First-principles data

- NaBiHf2O6 [C2/m], Lu substituting for Hf, 1 in 6: HSE energy of substitution 2.14 eV
- ScPt9Sn2 [P4/mmm, #123], Ge substituting for Sn, 1 out of 4: HSE (remark: doubtful: it includes the strain energy of another functional's geometry) energy of substitution 0.68 eV
- Pt2In3 [P-3m1, #164], Sb substituting for In (6-fold site), 1 out of 18: PET-OMat-S (machine-learned potential) energy of substitution 0.72 eV
- chalcopyrite CdSiAs2 [I-42d, #122], Au substituting for Cd, 1 out of 10: HSE (remark: doubtful: it includes the strain energy of another functional's geometry) energy of substitution 1.22 eV
- ferroelectric LiNbO3 [R3c], Ge substituting for Li, 1 in 8: GGA-PBEsol energy of substitution 4.18 eV
- LaAlTe2 [Pm, #6], Bi substituting for Te (next to 1 Al), 1 out of 12: HSE energy of substitution 2.01 eV
- Sr4CaO5 [I4/m], Y substituting for Ca, 1 in 4: r²SCAN+D3(BJ)-ATM energy of substitution 0.22 eV
- Hf3NbN4 [R-3m], Bi substituting for Nb, 1 in 4: r²SCAN energy of substitution 6.56 eV
- BaMg2SbBi [P3m1, #156], Te substituting for Sb, 1 out of 9: r²SCAN+SOC energy of substitution -0.09 eV
- Mn3CoSi4 [R3, #146], Ni substituting for Co, 1 out of 4: r²SCAN energy of substitution 0.03 eV
- ordered InSe0.125S0.875 [Pm, #6], Br substituting for S (site 1 of 7), 1 out of 14: r²SCAN-L (remark: doubtful: it includes the strain energy of another functional's geometry) energy of substitution 0.83 eV
- In4Al3P4As3 [Cm, #8], Se substituting for As (site 2 of 3), 1 out of 9: r²SCAN+SOC (remark: doubtful: it includes the strain energy of another functional's geometry) energy of substitution 0.51 eV